First-principles data

BaPu(AsO4)2 [C2/m, #12] / r²SCAN / enthalpy of formation: -2.31 eV/atom
Ni2Rh4IrPt [P4/mmm, #123] / r²SCAN / absorptive part ε_2 of the interband dielectric function averaged from 800 to 2500 nm: 91